Calculated properties

SO$_{2}$ on an unpassivated Si(100) wafer surface, p(2×2) with buckled dimers (non-dissociative adsorption, θ = 0.85 nm⁻²) was studied in r2SCAN+rVV10, where its shortest O(adsorbate)-Si(surface) bond length equals 1.71 Å and its largest S-O bond length change upon adsorption equals 0.225 Å. OH adsorbed on the Si-terminated CoSi$_{2}$(111) surface pre-covered by 10.8 O nm⁻² (periodic surface cell of 1.12 square nanometres) was studied in rev-vdW-DF2 (remark: the surface itself rearranges; the layer rearranges into a lower form than its reference; an adsorbed state may be short-lived; the layer has a lower arrangement that the search missed; may include a further rebuilding of the surface), where its shortest adsorbate-to-substrate O–Si bond distance equals 1.64 Å and its internal O-H bond length of the adsorbate equals 0.98 Å. surface-bound CH$_{3}$OH on (10$\bar{1}$1)-oriented hexagonal MoSi$_{2}$ with silicon termination was studied in rev-vdW-DF2, where its shortest adsorbate-to-substrate O–Si bond distance equals 2.01 Å, its longest C-H bond length in the adsorbate equals 1.10 Å, its internal C-O bond length of the adsorbate equals 1.46 Å and its internal O-H bond length of the adsorbate equals 0.99 Å. CH$_{3}$O adsorbed on the Co/Si termination of CoSi(100) was studied in rev-vdW-DF2, where its shortest adsorbate-to-substrate O–Si bond distance equals 1.74 Å, its shortest adsorbate-to-substrate O–Co bond distance equals 2.09 Å, its longest C-H bond length in the adsorbate equals 1.11 Å and its internal C-O bond length of the adsorbate equals 1.44 Å. Within rev-vdW-DF2, CH3O adsorbed on Si-terminated C49-TiSi2(021) (axes a < c < b) is found to have a shortest adsorbate-to-substrate O–Si bond distance of 1.74 Å, a shortest adsorbate-to-substrate O–Ti bond distance of 2.12 Å, an internal C-H bond length of the adsorbate of 1.10 Å and an internal C-O bond length of the adsorbate of 1.44 Å. adsorbed COOH on the Ru/Si-terminated (110) surface of CsCl-type RuSi was studied in rev-vdW-DF2, where its shortest adsorbate-to-substrate O–Si bond distance equals 1.84 Å, its shortest adsorbate-to-substrate C–Ru bond distance equals 2.03 Å, its longest O-C bond length in the adsorbate equals 1.33 Å and its internal O-H bond length of the adsorbate equals 0.98 Å. H$_{2}$O on clean NiSi(010) (Pnma setting, b the shortest axis) (non-dissociative adsorption, θ = 0.89 nm⁻²) was studied in rev-vdW-DF2 (remark: the thin slab distorts; the surface is metastable, as it has a lower form), where its shortest O(adsorbate)-Si(surface) bond length equals 1.94 Å. Within r2SCAN+rVV10, EtCOOH adsorbed on dried amorphous SiO2, with strained, exposed Si and 1.4 free OH per nm² (coverage 0.69 per nm², intact) (remark: one small patch, and a learned potential made the glass; the surface is metastable, as it has a lower form; at best metastable, as a reacted form is lower in r2SCAN+rVV10) is found to have a shortest O(adsorbate)-Si(surface) bond length of 1.76 Å, a minimum H···O distance of the O–H···O hydrogen bonds donated by the adsorbate of 1.34 Å, a largest O-H bond length change upon adsorption of 0.124 Å, a largest C-O bond length change upon adsorption of -0.091 Å and a largest adsorption-induced change in C-C bond length of 0.022 Å. Within rev-vdW-DF2, CH$_{3}$OH on Si-terminated MnP-type RhSi(011), axes b < a < c is found to have a shortest adsorbate-to-substrate O–Si bond distance of 1.95 Å, a longest C-H bond length in the adsorbate of 1.10 Å, an internal C-O bond length of the adsorbate of 1.47 Å and an internal O-H bond length of the adsorbate of 0.99 Å.